{"formula": "Hf6Zn6N", "sg": "Fd-3m, No. 227", "case": "He_i", "xc": "r²SCAN", "E_b of one added He atom [eV]": -2.84, "excess volume of the cell with one added He atom over the pristine cell [Å³]": 6.3, "net cell magnetic moment change ΔM for one added He atom [μB]": -6.6}
{"formula": "Na2GeO3", "sg": "P31", "case": "interstitial He", "xc": "PBEsol", "E_b of one added He atom [eV]": -0.53, "excess volume of the cell with one added He atom over the pristine cell [Å³]": 4.9, "net cell magnetic moment change ΔM for one added He atom [μB]": 0.00}
{"formula": "Lu6Hf2WC8", "sg": "P-31m, No. 162", "case": "He_i", "xc": "r²SCAN", "remark": "in a cell of 17 atoms", "E_b of one added He atom [eV]": -0.81, "excess volume of the cell with one added He atom over the pristine cell [Å³]": 3.9}
{"formula": "LaYPd6", "sg": "P4/mmm, No. 123", "case": "He_i", "xc": "r²SCAN", "E_b of one added He atom [eV]": -2.73, "excess volume of the cell with one added He atom over the pristine cell [Å³]": 8.4, "net cell magnetic moment change ΔM for one added He atom [μB]": 0.00}
{"formula": "SrNb6O16", "sg": "Cm, No. 8", "case": "He_i", "xc": "r²SCAN", "E_b of one added He atom [eV]": -0.18, "excess volume of the cell with one added He atom over the pristine cell [Å³]": 1.1, "net cell magnetic moment change ΔM for one added He atom [μB]": 0.00}
{"formula": "Ca3MnN3", "sg": "R-3, No. 148", "case": "He_i", "xc": "r²SCAN", "E_b of one added He atom [eV]": -0.70, "excess volume of the cell with one added He atom over the pristine cell [Å³]": 2.8, "net cell magnetic moment change ΔM for one added He atom [μB]": 0.00}
{"formula": "Sc3ZrN", "sg": "Pm-3m, No. 221", "case": "He_i", "xc": "r²SCAN", "E_b of one added He atom [eV]": -2.06, "excess volume of the cell with one added He atom over the pristine cell [Å³]": 4.4, "net cell magnetic moment change ΔM for one added He atom [μB]": 0.65}
{"formula": "Lu2Re3Al", "sg": "P6_3/mmc, No. 194", "case": "He_i", "xc": "r²SCAN", "remark": "in a cell of 12 atoms", "E_b of one added He atom [eV]": -2.92, "excess volume of the cell with one added He atom over the pristine cell [Å³]": 5.7}